Calculated properties

Q: What does GGA-PBE give for Ta5NbFe7 (space group R3m) (remark: doubtful: it includes the strain energy of another functional's geometry)?
A: The alloy formation enthalpy from the R-3m parent compounds Ta6Fe7 and Nb6Fe7 is 0.086 meV per atom.

Q: What does GGA-PBE give for TaNb5Fe7 (space group R3m) (remark: doubtful: it includes the strain energy of another functional's geometry)?
A: The alloy formation enthalpy from the R-3m parent compounds Ta6Fe7 and Nb6Fe7 is -0.429 meV per atom.